Calculations on TiVC₂ (titanium vanadium carbide) (P4̄m2) with PET-MAD-S 1.6 (machine-learned potential) yield a lowest zone-center optical phonon frequency (negative if imaginary) of 229.2 cm^-1.
Calculations on Al (R3̄m) with DFT (r2SCAN) yield a calculated VBM–CBM gap of 0.0 eV. As measured, Al (Fm-3m) has a band gap of 0 eV (a metal, no gap).